At the HISS level, a Si dangling bond backed by two Si and one Ge near the SiO2/Si0.75Ge0.25(110) interface, with the Si0.75Ge0.25 strained to Si (0.8 Å into the Si0.75Ge0.25 from interface 2, total charge 0, reaction: Si• + HF → Si-F + H) (remark: one path at one site in one model; not checked against measurements) shows a reaction energy from isolated reactants to isolated products of 0.52 eV.
According to r2SCAN+rVV10, a threefold-coordinated Si atom (O_3≡Si•) near the interface of SiO2 on polar 4H-SiC faces (4.6 Å into the amorphous SiO2 from interface 1, the Si face, (0001), of 4H-SiC against SiO2, total charge 0, reaction: Si• + HF → Si-F + H) (remark: one path at one site in one model; an end point may not be fully relaxed; not checked against measurements) has a reaction energy from isolated reactants to isolated products of -1.11 eV.
According to HISS, a near-interface Ge dangling bond with three Ge back-bonds at GeO2/Ge(001) in model 2 (0.2 Å into the Ge from interface 2, total charge 0, reaction: Ge• + H2 → Ge-H + H) (remark: one path at one site in one model; not checked against measurements) has a reaction energy from isolated reactants to isolated products of 1.36 eV.
At the HSE06 level, an interfacial Ge dangling bond (Si₂Ge back-bonds) at SiO2 on unstrained Si0.25Ge0.75(001) (0.9 Å into the Si0.25Ge0.75 from interface 1, total charge 0, reaction: Ge• + H2 → Ge-H + H) (remark: one path at one site in one model; this method missed its lab check) shows a reaction energy from isolated reactants to isolated products of 1.28 eV.
According to HSE06, a Si dangling bond (backed by one Ge, one O and one Si) near the interface of HfO2/SiO2 on Si0.75Ge0.25(001) strained to Si (0.6 Å into the Si0.75Ge0.25 from interface 1, the upper (001) face of Si0.75Ge0.25 against SiO2, total charge 0, reaction: Si• + HF → Si-F + H) (remark: one path at one site in one model; an end point may not be fully relaxed; not checked against measurements) has a reaction energy from isolated reactants to isolated products of -0.01 eV.
According to r²SCAN, a near-interface Si dangling bond with three Si back-bonds at SiO2/Si(001) (0.7 Å into the Si from interface 2, total charge 0, reaction: Si• + H2 → Si-H + H) (remark: one path at one site in one model; an end point may not be fully relaxed; the same calculation in HSE06 missed its lab check) has a reaction energy from isolated reactants to isolated products of 1.25 eV.
At the LC-ωPBE level, a near-interface Ge dangling bond with three Ge back-bonds at HfO2/Ge(001) (0.7 Å into the Ge from interface 2, the lower (001) face of Ge against HfO2, total charge 0, reaction: Ge• + H2 → Ge-H + H) (remark: one path at one site in one model; an end point may not be fully relaxed; may include a change elsewhere in the stack; not checked against measurements) shows a reaction energy from isolated reactants to isolated products of 1.19 eV.
At the r²SCAN level, an As dangling-bond defect (two As–Ga back bonds, one As–Al) in the interfacial region of Al2O3 on As-terminated GaAs(001) (1.0 Å into the GaAs from interface 2, the lower As-terminated (001) face of GaAs against Al2O3, total charge 0, reaction: As-H + HF → As-F + H2) (remark: one path at one site in one model; an end point may not be fully relaxed; not checked against measurements) shows a reaction energy from isolated reactants to isolated products of -0.48 eV.